Simulation summary

r²SCAN run on TiWC2 (P63/mmc) finished: formation energy per atom = -0.6 eV/atom
r²SCAN run on NaCu5S3 (Cmcm) finished: formation energy per atom = -0.4 eV/atom
r²SCAN+rVV10 run on BaZrSeS2 (P4/mbm) finished: formation energy per atom = -2.1 eV/atom
r²SCAN+U run on Rb2MnTeO6 (P-3m1) finished: formation energy per atom = -1.6 eV/atom